Relaxed structures from a DFT study of a free-standing (001) film of 6 cation layers cut from monoclinic (P21/c) ZrO2; 2×1 cell, bare, doped with 2 Y for Zr and 1 O vacancy per 54 Å² cell

They can include metastable forms, forms that only their symmetry keeps from distorting, and reference structures, such as a clean host or a free molecule. Many lattices were held, and may come from another functional. Learned potentials proposed many of the starting structures, and made any amorphous part.

A film (47 O, 2 Y and 22 Zr atoms), relaxed in r2SCAN+rVV10:
71
Lattice="10.2594 0 0 0 5.2336 0 0 0 29.4" pbc="T T F"
O 9.285 1.53 6.983
O 4.046 4.386 7.084
O 6.901 4.362 7.069
O 1.072 4.151 7.227
Zr 8.104 0.376 8.003
Zr 5.522 3.406 8.044
Zr 0.137 2.715 8.148
Zr 2.587 4.899 8.295
O 1.703 1.539 8.627
O 6.746 1.77 8.592
O 9.007 4.01 9.156
O 3.92 3.655 9.485
O 3.903 0.979 9.626
O 9.184 1.363 9.653
O 6.371 4.083 9.827
O 1.271 3.859 9.883
Zr 2.651 2.335 10.531
Zr 7.655 2.508 10.484
Zr 10.021 5.03 10.854
Zr 4.839 5.013 10.955
O 6.405 1.172 11.339
O 1.295 1.059 11.355
O 8.439 3.946 11.826
O 3.296 3.888 11.979
O 3.721 1.324 12.24
O 8.843 1.355 12.174
O 0.567 4.2 12.652
O 5.735 4.193 12.725
Zr 7.317 0.272 13.131
Zr 2.163 0.212 13.176
Zr 9.559 2.838 13.512
Zr 4.407 2.855 13.6
O 0.928 1.627 13.954
O 6.042 1.631 13.985
O 7.995 3.966 14.493
O 2.859 3.975 14.578
O 8.438 1.3 14.765
O 3.298 1.286 14.869
O 0.117 3.622 15.335
O 5.203 3.603 15.491
Zr 1.728 2.403 15.813
Zr 6.891 2.418 15.771
Zr 9.149 5.038 16.145
Zr 3.956 5.04 16.268
O 0.521 0.979 16.566
O 5.621 0.988 16.615
O 7.55 3.964 17.142
O 2.446 3.87 17.202
O 8.028 1.406 17.35
O 2.846 1.32 17.504
O 9.973 4.239 17.939
Zr 6.521 0.298 18.394
O 4.691 4.392 18.372
Zr 1.299 0.195 18.504
Zr 8.69 2.91 18.792
Zr 3.464 2.789 18.909
O 0.021 1.616 19.187
O 5.144 1.556 19.32
O 7.056 4.012 19.735
O 2.099 4.015 19.847
O 7.67 1.376 19.947
O 2.437 1.335 20.143
O 9.474 3.794 20.545
Y 4.131 0.096 20.746
Y 0.683 2.353 21.105
Zr 6.249 2.539 21.15
O 4.353 3.231 21.065
Zr 8.175 5.101 21.46
O 5.984 0.678 21.837
O 9.681 0.935 22.125
O 7.366 3.532 22.417

A film (47 O, 2 Y and 22 Zr atoms), relaxed in r2SCAN+rVV10:
71
Lattice="10.2594 0 0 0 5.2336 0 0 0 29.5" pbc="T T F"
O 9.272 1.527 7.011
O 6.915 4.378 7.041
O 4.049 4.407 7.06
O 1.082 4.135 7.217
Zr 8.081 0.382 8.031
Zr 5.53 3.426 8.011
Zr 0.127 2.724 8.155
Zr 2.59 4.905 8.277
O 1.679 1.532 8.64
O 6.733 1.795 8.6
O 9.018 4.029 9.161
O 3.934 3.66 9.459
O 3.902 0.99 9.586
O 9.164 1.383 9.688
O 6.396 4.143 9.772
O 1.282 3.876 9.878
Zr 2.659 2.344 10.506
Zr 7.642 2.544 10.495
Zr 4.853 5.035 10.92
Zr 10.032 5.044 10.857
O 6.405 1.203 11.344
O 1.294 1.088 11.367
O 8.463 3.964 11.827
O 3.319 3.907 11.944
O 3.734 1.328 12.196
O 8.838 1.372 12.226
O 5.795 4.158 12.627
O 0.585 4.201 12.654
Zr 7.321 0.277 13.148
Zr 2.175 0.231 13.154
Zr 4.45 2.864 13.539
Zr 9.564 2.861 13.533
O 0.905 1.613 13.984
O 6.044 1.602 14
O 2.887 3.972 14.52
O 8.023 3.987 14.504
O 3.308 1.307 14.812
O 8.431 1.319 14.846
O 5.291 3.687 15.322
O 0.141 3.676 15.371
Zr 1.756 2.425 15.778
Zr 6.893 2.435 15.811
Zr 4 5.023 16.181
Zr 9.143 5.048 16.199
O 5.611 1.068 16.635
O 0.456 1.09 16.654
O 2.483 3.888 17.105
O 7.599 3.965 17.167
O 2.845 1.325 17.448
O 8.013 1.418 17.486
O 4.892 4.168 17.965
O 9.95 4.304 18.091
Zr 6.483 0.248 18.412
Zr 1.232 0.387 18.491
Zr 3.602 2.822 18.734
Zr 8.707 2.89 18.944
O 5.033 1.38 19.289
O 0.043 1.712 19.429
O 2.192 4.158 19.64
O 7.03 3.923 19.79
O 7.555 1.307 20.093
O 2.49 1.477 20.164
O 4.377 3.474 20.666
O 9.476 3.832 20.832
Zr 5.993 2.339 21.062
Y 1.132 2.988 21.123
Zr 3.543 5.228 21.165
Y 7.821 4.883 21.624
O 5.327 0.659 21.957
O 2.182 4.523 22.32
O 7.037 3.154 22.489

A film (47 O, 2 Y and 22 Zr atoms), relaxed in r2SCAN+rVV10:
71
Lattice="10.2594 0 0 0 5.2336 0 0 0 29.5" pbc="T T F"
O 9.244 1.496 7.008
O 6.867 4.336 7.076
O 4.008 4.362 7.096
O 1.038 4.113 7.242
Zr 8.06 0.345 8.028
Zr 5.486 3.382 8.051
Zr 0.096 2.685 8.168
Zr 2.549 4.868 8.31
O 6.704 1.747 8.611
O 1.657 1.504 8.651
O 8.973 3.985 9.174
O 3.888 3.623 9.497
O 3.863 0.949 9.633
O 9.14 1.338 9.679
O 6.342 4.072 9.826
O 1.238 3.833 9.901
Zr 2.615 2.304 10.543
Zr 7.613 2.488 10.502
Zr 9.988 5.005 10.871
Zr 4.805 4.986 10.964
O 1.257 1.038 11.379
O 6.366 1.152 11.359
O 8.41 3.921 11.841
O 3.265 3.861 11.99
O 3.688 1.293 12.247
O 8.804 1.329 12.201
O 5.72 4.146 12.708
O 0.536 4.173 12.67
Zr 7.281 0.245 13.149
Zr 2.13 0.188 13.192
Zr 9.526 2.815 13.531
Zr 4.379 2.829 13.601
O 0.891 1.599 13.978
O 6 1.584 14.013
O 7.97 3.946 14.51
O 2.832 3.946 14.589
O 8.401 1.281 14.795
O 3.268 1.267 14.875
O 0.086 3.601 15.358
O 5.204 3.617 15.444
Zr 1.703 2.379 15.824
Zr 6.855 2.396 15.79
Zr 9.114 5.017 16.167
Zr 3.952 5.009 16.27
O 0.49 0.957 16.588
O 5.571 1.019 16.661
O 2.407 3.866 17.21
O 7.515 3.951 17.163
O 7.99 1.39 17.386
O 2.822 1.303 17.518
O 9.934 4.218 17.968
O 4.732 4.264 18.23
Zr 6.478 0.281 18.442
Zr 1.286 0.146 18.481
Zr 8.599 2.914 18.818
Zr 3.487 2.78 18.908
O 10.225 1.579 19.19
O 5.025 1.412 19.386
O 2.057 3.972 19.843
O 7.05 4.022 19.776
O 7.596 1.411 19.974
O 2.351 1.33 20.149
O 9.532 3.712 20.581
Y 4.022 0.13 20.947
Zr 0.664 2.336 20.91
O 4.309 3.263 20.998
Zr 6.213 2.532 21.188
Y 8.196 5.139 21.637
O 5.839 0.707 21.95
O 10.077 1.1 22.082
O 7.32 3.373 22.492

A film (47 O, 2 Y and 22 Zr atoms), relaxed in r2SCAN+rVV10:
71
Lattice="10.2594 0 0 0 5.2336 0 0 0 29.5" pbc="T T F"
O 9.194 1.637 7.01
O 6.846 4.492 7.035
O 3.98 4.52 7.06
O 1.017 4.234 7.206
Zr 8.003 0.497 8.033
Zr 5.46 3.543 8.009
Zr 0.053 2.834 8.15
Zr 2.516 5.011 8.276
O 1.593 1.63 8.649
O 6.652 1.909 8.612
O 8.95 4.148 9.154
O 3.865 3.763 9.459
O 3.821 1.093 9.59
O 9.083 1.503 9.686
O 6.329 4.269 9.766
O 1.218 3.99 9.864
Zr 2.582 2.449 10.508
Zr 7.562 2.656 10.499
Zr 9.963 5.157 10.845
Zr 4.776 5.138 10.922
O 1.213 1.207 11.382
O 6.313 1.327 11.368
O 8.397 4.079 11.819
O 3.253 4.007 11.946
O 3.655 1.425 12.197
O 8.754 1.481 12.212
O 5.739 4.235 12.609
O 0.538 4.276 12.601
Zr 7.24 0.39 13.14
Zr 2.102 0.321 13.155
Zr 4.386 2.959 13.544
Zr 9.497 2.98 13.514
O 0.809 1.685 14.006
O 5.922 1.64 14.069
O 2.842 4.066 14.525
O 7.958 4.099 14.488
O 3.225 1.405 14.8
O 8.34 1.451 14.813
O 5.251 3.813 15.307
O 0.127 3.866 15.266
Zr 1.673 2.537 15.746
Zr 6.811 2.516 15.846
Zr 9.024 5.153 16.148
Zr 3.987 5.148 16.191
O 0.279 1.339 16.696
O 5.477 1.25 16.792
O 2.404 4.029 17.106
O 7.502 4.062 17.124
O 2.772 1.426 17.38
O 7.917 1.402 17.432
O 9.974 4.319 17.868
O 4.862 4.252 17.964
Zr 1.279 0.245 18.186
Zr 6.463 0.229 18.42
Y 3.506 2.932 18.872
Y 8.92 2.797 18.986
O 4.847 1.215 19.651
O 0.547 1.565 19.658
O 2.347 4.728 19.837
O 7.034 3.926 19.855
O 7.564 1.254 20.077
O 9.657 4.163 20.729
O 4.336 3.355 21.068
Zr 4.004 0.072 21.214
Zr 6.171 2.434 21.15
Zr 0.68 0.406 21.326
Zr 7.931 4.985 21.612
O 5.837 0.614 22.051
O 2.459 0.637 22.252
O 9.39 0.884 22.403
O 7.228 3.362 22.49

A film (47 O, 2 Y and 22 Zr atoms), relaxed in r2SCAN+rVV10:
71
Lattice="10.2594 0 0 0 5.2336 0 0 0 29.5" pbc="T T F"
O 9.163 1.483 7.022
O 6.813 4.342 7.041
O 3.948 4.384 7.077
O 0.994 4.072 7.22
Zr 7.966 0.345 8.044
Zr 5.425 3.397 8.017
Zr 0.017 2.68 8.163
Zr 2.48 4.859 8.297
O 6.617 1.762 8.618
O 1.548 1.47 8.681
O 8.921 4.001 9.157
O 3.831 3.608 9.475
O 3.78 0.941 9.616
O 9.046 1.354 9.698
O 6.297 4.124 9.769
O 1.187 3.842 9.881
Zr 2.545 2.298 10.533
Zr 7.525 2.508 10.507
Zr 4.745 4.985 10.936
Zr 9.934 5.01 10.855
O 1.172 1.069 11.419
O 6.286 1.169 11.371
O 8.377 3.926 11.816
O 3.224 3.854 11.966
O 3.618 1.271 12.231
O 8.73 1.324 12.227
O 0.518 4.12 12.612
O 5.718 4.074 12.609
Zr 7.219 0.228 13.145
Zr 2.066 0.171 13.19
Zr 9.491 2.815 13.523
Zr 4.35 2.82 13.557
O 0.782 1.512 14.066
O 5.896 1.494 14.056
O 7.967 3.952 14.471
O 2.822 3.93 14.554
O 8.318 1.3 14.829
O 3.201 1.275 14.856
O 0.132 3.711 15.278
O 5.242 3.687 15.3
Zr 1.66 2.382 15.826
Zr 6.766 2.36 15.821
Zr 9.059 5.002 16.139
Zr 3.97 5.016 16.214
O 5.46 1.117 16.785
O 0.261 1.207 16.767
O 7.548 3.852 17.094
O 2.424 3.884 17.152
O 7.873 1.173 17.432
O 2.757 1.284 17.492
O 4.921 4.128 17.947
O 10.011 4.167 17.873
Zr 1.305 0.064 18.321
Zr 6.466 0.059 18.444
Y 8.842 2.623 18.753
Y 3.564 2.853 18.974
O 5.037 1.205 19.639
O 0.231 1.295 19.605
O 7.317 3.906 19.799
O 2.446 4.579 19.858
O 7.641 1.229 20.276
O 9.888 3.642 20.779
O 4.734 3.667 20.87
Zr 4.014 0.286 21.094
O 2.61 1.794 21.183
Zr 6.309 2.515 21.293
Zr 0.654 2.041 21.353
Zr 8.472 4.898 21.4
O 5.376 1.078 22.307
O 9.798 0.844 22.397
O 7.415 3.667 22.478

A film (47 O, 2 Y and 22 Zr atoms), relaxed in r2SCAN+rVV10:
71
Lattice="10.2594 0 0 0 5.2336 0 0 0 29.5" pbc="T T F"
O 9.173 1.53 7.015
O 6.824 4.386 7.036
O 3.959 4.43 7.071
O 1.001 4.121 7.214
Zr 7.978 0.391 8.037
Zr 5.435 3.442 8.012
Zr 0.028 2.728 8.158
Zr 2.491 4.905 8.29
O 6.626 1.805 8.612
O 1.561 1.519 8.67
O 8.929 4.044 9.153
O 3.84 3.654 9.468
O 3.791 0.987 9.606
O 9.056 1.398 9.693
O 6.306 4.167 9.765
O 1.194 3.885 9.876
Zr 2.554 2.343 10.524
Zr 7.533 2.551 10.501
Zr 4.753 5.031 10.929
Zr 9.941 5.052 10.851
O 1.183 1.108 11.406
O 6.294 1.214 11.367
O 8.382 3.968 11.813
O 3.231 3.9 11.957
O 3.628 1.316 12.218
O 8.737 1.368 12.222
O 5.724 4.118 12.603
O 0.521 4.165 12.613
Zr 7.226 0.271 13.141
Zr 2.077 0.213 13.177
Zr 4.358 2.862 13.549
Zr 9.493 2.858 13.521
O 0.789 1.556 14.05
O 5.9 1.533 14.055
O 2.825 3.967 14.541
O 7.966 3.992 14.47
O 3.209 1.31 14.839
O 8.322 1.34 14.822
O 0.125 3.741 15.29
O 5.245 3.726 15.293
Zr 1.662 2.413 15.809
Zr 6.771 2.402 15.82
Zr 9.055 5.044 16.139
Zr 3.97 5.054 16.203
O 0.266 1.238 16.752
O 5.458 1.16 16.792
O 2.42 3.916 17.132
O 7.544 3.898 17.098
O 7.876 1.224 17.418
O 2.76 1.31 17.464
O 4.921 4.156 17.936
O 9.983 4.234 17.906
Zr 1.307 0.098 18.313
Zr 6.47 0.103 18.441
Y 8.849 2.651 18.771
Y 3.579 2.875 18.922
O 4.967 1.188 19.642
O 0.35 1.422 19.589
O 7.25 3.888 19.801
O 2.445 4.578 19.832
O 7.615 1.204 20.194
O 9.826 3.664 20.847
O 4.629 3.58 20.927
Zr 3.977 0.244 21.133
Zr 6.262 2.469 21.261
Zr 0.603 2.035 21.429
Zr 8.354 4.873 21.428
O 2.533 1.622 21.543
O 5.487 0.931 22.25
O 9.645 0.882 22.384
O 7.343 3.588 22.485

A film (47 O, 2 Y and 22 Zr atoms), relaxed in r2SCAN+rVV10:
71
Lattice="10.2594 0 0 0 5.2336 0 0 0 29.2" pbc="T T F"
O 8.333 1.274 7.015
O 0.322 3.902 7.006
O 3.268 3.898 7.218
O 6.058 4.028 7.239
Zr 9.585 2.475 7.972
Zr 7.21 0.073 8.149
Zr 1.739 4.734 8.099
Zr 4.66 3.171 8.426
O 0.949 1.363 8.526
O 5.992 1.521 9.056
O 8.369 3.8 9.097
O 3.427 1.493 9.236
O 8.584 1.19 9.601
O 0.603 3.758 9.563
O 3.181 4.097 9.832
O 5.885 4.176 9.828
Zr 1.905 2.327 10.349
Zr 4.6 0.373 10.637
Zr 7.307 2.485 10.594
Zr 9.544 4.962 10.793
O 0.782 0.961 11.276
O 5.823 1.69 11.729
O 8.036 3.973 11.797
O 3.188 1.656 11.896
O 8.472 1.377 12.132
O 0.435 3.738 12.15
O 4.814 4.438 12.286
Y 1.733 0.107 13.229
Y 6.881 0.125 13.324
Zr 4.376 2.694 13.337
Zr 9.387 2.76 13.456
O 0.557 1.608 14.228
O 2.965 3.807 14.245
O 5.58 1.49 14.408
O 8.177 3.993 14.486
O 3.082 1.289 14.641
O 5.584 3.98 14.796
O 8.205 1.407 14.9
O 0.448 4.135 14.913
Zr 1.792 2.662 15.682
Zr 4.336 0.083 15.805
Zr 6.806 2.645 15.937
Zr 9.315 5.227 16.027
O 5.804 1.035 16.807
O 2.889 4.159 16.848
O 0.453 1.46 16.866
O 8.063 3.93 16.99
O 3.088 1.55 17.155
O 5.491 3.776 17.414
O 8.182 1.258 17.586
O 0.306 4.072 17.607
Zr 1.734 0.273 18.207
Zr 6.717 0.009 18.475
Zr 9.423 2.641 18.53
Zr 3.965 2.941 18.533
O 5.237 1.408 19.287
O 7.851 3.651 19.435
O 0.145 0.908 19.501
O 2.808 4.325 19.454
O 2.643 1.675 19.703
O 5.256 4.012 20.125
O 7.629 0.921 20.213
O 0.002 3.364 20.443
Zr 3.998 0.396 20.812
Zr 6.49 2.514 20.934
Zr 8.856 4.738 21.103
Zr 1.021 1.688 21.207
O 2.461 0.583 22.026
O 5.229 1.443 21.961
O 7.634 3.617 22.12
O 9.872 0.796 22.194

A film (47 O, 2 Y and 22 Zr atoms), relaxed in r2SCAN+rVV10:
71
Lattice="10.2594 0 0 0 5.2336 0 0 0 29.4" pbc="T T F"
O 6.522 4.531 7.025
O 8.806 1.651 7.109
O 3.63 4.574 7.081
O 0.697 4.169 7.255
Zr 5.123 3.594 7.99
Zr 7.595 0.521 8.136
Zr 9.918 2.846 8.238
Zr 2.157 5.008 8.317
O 6.257 1.965 8.698
O 1.139 1.577 8.81
O 8.627 4.219 9.208
O 3.531 3.744 9.472
O 3.446 1.085 9.58
O 6.014 4.392 9.698
O 8.674 1.566 9.783
O 0.895 4.037 9.936
Zr 2.231 2.449 10.531
Zr 7.143 2.72 10.592
Zr 4.444 5.156 10.916
Zr 9.637 5.224 10.905
O 5.953 1.327 11.452
O 0.808 1.346 11.578
O 8.143 4.091 11.851
O 2.953 4.019 11.964
O 3.328 1.409 12.147
O 8.389 1.483 12.264
O 5.55 4.054 12.415
O 0.265 4.263 12.678
Zr 1.807 0.336 13.203
Zr 6.919 0.323 13.183
Zr 4.095 2.943 13.496
Zr 9.217 2.949 13.553
O 5.444 1.34 14.224
O 0.329 1.369 14.376
O 2.654 4.189 14.503
O 7.813 4.196 14.514
O 2.925 1.528 14.687
O 8.059 1.514 14.734
O 5.084 3.83 15.059
O 10.064 3.771 15.413
Zr 4.111 0.215 15.799
Zr 9.378 0.362 15.778
Y 6.6 2.573 15.934
Y 1.647 2.764 16.088
O 5.714 0.787 16.879
O 0.503 1.074 17.137
O 3.147 4.143 17.164
O 3.146 1.485 17.383
O 8.23 1.113 17.477
O 5.849 3.563 17.778
O 0.678 3.588 18.062
Zr 1.93 0.088 18.465
Zr 6.714 0.02 18.575
Zr 4.11 2.868 18.685
Zr 9.612 2.278 18.804
O 8.184 3.736 19.214
O 5.392 1.36 19.475
O 0.373 0.656 19.79
O 3.025 4.195 19.773
O 2.828 1.544 19.942
O 7.97 1.047 20.16
O 5.513 4.033 20.296
O 0.1 3.111 20.715
Zr 4.211 0.34 21.045
Zr 6.693 2.49 21.001
Zr 9.112 4.704 21.079
Zr 1.25 1.558 21.485
O 5.532 1.409 22.102
O 7.81 3.67 22.089
O 2.746 0.569 22.341
O 10.102 0.575 22.375

A film (47 O, 2 Y and 22 Zr atoms), relaxed in r2SCAN+rVV10:
71
Lattice="10.2594 0 0 0 5.2336 0 0 0 29.3" pbc="T T F"
O 8.777 1.531 7.019
O 3.593 4.428 7.046
O 6.472 4.382 7.002
O 0.639 4.086 7.188
Zr 7.584 0.392 8.047
Zr 5.075 3.45 7.978
Zr 9.901 2.723 8.153
Zr 2.117 4.887 8.267
O 6.223 1.803 8.639
O 1.155 1.488 8.685
O 8.573 4.064 9.147
O 3.483 3.626 9.44
O 3.409 0.959 9.574
O 8.654 1.414 9.69
O 5.958 4.21 9.711
O 0.846 3.895 9.849
Zr 2.181 2.326 10.487
Zr 7.123 2.542 10.523
Zr 9.558 5.045 10.841
Zr 4.394 5.02 10.904
O 0.759 1.165 11.445
O 5.899 1.214 11.442
O 8.046 3.925 11.817
O 2.894 3.87 11.923
O 3.247 1.276 12.164
O 8.365 1.295 12.169
O 5.451 3.98 12.467
O 0.212 4.076 12.547
Zr 1.671 0.208 13.132
Zr 6.894 0.197 13.162
Zr 4.016 2.843 13.464
Zr 9.181 2.757 13.498
O 0.244 1.187 14.201
O 5.315 1.221 14.207
O 7.809 4.044 14.498
O 2.577 4.122 14.489
O 7.928 1.403 14.64
O 2.763 1.525 14.745
O 4.984 3.74 15.07
O 10.225 3.515 15.237
Zr 4.071 0.189 15.717
Y 9.319 0.186 15.806
Y 6.561 2.518 15.887
Zr 1.632 2.786 16.052
O 5.634 0.768 16.863
O 0.521 1.303 17.111
O 2.98 4.112 17.066
O 3.097 1.509 17.321
O 8.128 1.261 17.521
O 5.775 3.582 17.745
O 0.514 3.784 17.82
Zr 1.842 0.152 18.388
Zr 6.644 0.069 18.552
Zr 4.065 2.897 18.628
Zr 9.537 2.359 18.701
O 8.133 3.831 19.135
O 5.311 1.402 19.458
O 0.284 0.723 19.705
O 2.97 4.255 19.669
O 2.744 1.6 19.881
O 7.878 1.101 20.157
O 5.442 4.073 20.277
O 0.069 3.2 20.585
Zr 4.119 0.379 20.993
Zr 6.601 2.52 20.998
Zr 9.038 4.76 21.01
Zr 1.164 1.624 21.402
O 7.776 3.69 22.038
O 5.421 1.448 22.085
O 2.636 0.6 22.266
O 10.014 0.655 22.298

A film (47 O, 2 Y and 22 Zr atoms), relaxed in r2SCAN+rVV10:
71
Lattice="10.2594 0 0 0 5.2336 0 0 0 29.4" pbc="T T F"
O 6.092 4.709 7.019
O 8.484 1.689 7.262
O 3.2 4.79 7.257
O 0.474 3.953 7.503
Zr 4.723 3.761 8.015
Zr 7.133 0.643 8.214
Zr 9.521 2.815 8.498
Zr 1.772 4.966 8.593
O 5.868 2.175 8.71
O 8.253 4.346 9.223
O 0.49 1.323 9.301
O 3.172 3.743 9.626
O 5.645 4.652 9.661
O 3.011 1.122 9.752
O 8.162 1.681 9.928
O 0.506 3.907 10.256
Zr 6.717 3.019 10.659
Zr 1.907 2.421 10.845
Zr 9.293 0.203 10.871
Zr 4.134 0.02 11.045
O 5.439 1.724 11.446
O 8.304 3.87 11.899
O 0.507 1.189 11.98
O 2.719 3.979 12.137
O 3.051 1.31 12.327
O 5.641 4.259 12.273
O 8.143 1.13 12.413
Y 4.443 2.67 13.416
Y 9.447 2.488 13.528
Zr 7.076 5.132 13.568
Zr 1.975 0.139 13.726
O 5.841 1.259 14.448
O 0.9 1.671 14.56
O 3.11 3.948 14.727
O 8.177 3.859 14.675
O 0.557 4.217 14.841
O 3.278 1.256 14.944
O 5.703 3.855 15.003
O 8.392 1.178 15.119
Zr 6.936 2.516 16.036
Zr 1.909 2.673 16.038
Zr 4.522 5.217 15.999
Zr 9.462 5.01 16.237
O 6.031 0.908 16.999
O 0.645 1.215 17.106
O 8.508 3.388 17.068
O 3.237 4.12 17.226
O 3.236 1.529 17.413
O 5.808 3.598 17.641
O 0.707 3.769 17.628
O 8.486 0.787 17.879
Zr 1.993 0.142 18.442
Zr 9.63 2.396 18.645
Zr 6.842 5.109 18.744
Zr 4.187 2.853 18.788
O 5.447 1.287 19.517
O 8.073 3.499 19.553
O 0.384 0.648 19.731
O 3.017 4.186 19.772
O 2.879 1.536 19.939
O 5.511 3.925 20.335
O 7.85 0.786 20.444
O 0.224 3.15 20.514
Zr 4.22 0.294 21.078
Zr 6.752 2.396 21.136
Zr 9.139 4.589 21.202
Zr 1.238 1.538 21.407
O 5.467 1.366 22.183
O 2.7 0.521 22.295
O 7.948 3.468 22.27
O 10.118 0.597 22.381

A film (47 O, 2 Y and 22 Zr atoms), relaxed in r2SCAN+rVV10:
71
Lattice="10.2594 0 0 0 5.2336 0 0 0 29.4" pbc="T T F"
O 6.068 4.829 6.99
O 8.438 1.859 7.177
O 3.284 0.015 7.331
O 0.554 4.124 7.376
Zr 4.653 3.947 7.991
Zr 7.111 0.803 8.147
Zr 9.524 3.032 8.343
Zr 1.756 5.201 8.559
O 5.802 2.32 8.708
O 8.233 4.492 9.045
O 0.445 1.545 9.267
O 3.031 3.809 9.479
O 5.588 4.793 9.638
O 8.131 1.792 9.887
O 0.445 4.116 10.004
O 2.86 1.187 10.118
Zr 6.685 3.134 10.553
Zr 9.329 0.34 10.81
Zr 1.67 2.695 10.863
Zr 4.189 0.121 11.128
O 5.546 1.676 11.594
O 8.118 4.164 11.622
O 0.735 1.065 11.982
O 3.031 3.789 12.051
O 5.591 4.111 12.195
O 8.495 1.402 12.47
O 0.538 3.654 12.53
O 3.391 0.987 12.968
Zr 4.596 2.682 13.344
Y 7.168 5.148 13.442
Zr 1.793 4.96 13.474
Zr 9.754 2.356 13.673
O 5.66 1.292 14.484
O 1.129 1.424 14.602
O 3.169 3.641 14.639
O 8.449 3.691 14.579
O 5.856 3.753 14.777
O 8.494 1.1 15.147
O 0.685 4.058 15.13
Zr 6.978 2.439 15.903
Y 4.621 5.068 16.004
Zr 1.799 2.675 16.206
Zr 9.431 4.887 16.297
O 6.252 0.894 17.003
O 8.428 3.296 17.103
O 0.623 1.199 17.173
O 3.263 1.402 17.192
O 3.09 3.981 17.246
O 5.709 3.609 17.525
O 0.611 3.718 17.76
O 8.585 0.624 17.962
Zr 1.972 0.076 18.425
Zr 9.563 2.293 18.727
Zr 4.173 2.798 18.726
Zr 6.844 5.053 18.702
O 5.428 1.236 19.461
O 8.043 3.455 19.577
O 0.382 0.568 19.778
O 2.853 1.48 19.827
O 3.016 4.123 19.76
O 5.493 3.864 20.256
O 7.863 0.784 20.422
O 0.172 3.081 20.582
Zr 4.22 0.245 21.002
Zr 6.734 2.365 21.117
Zr 9.114 4.563 21.222
Zr 1.224 1.481 21.411
O 5.469 1.286 22.135
O 2.727 0.499 22.244
O 7.877 3.468 22.273
O 10.116 0.548 22.41
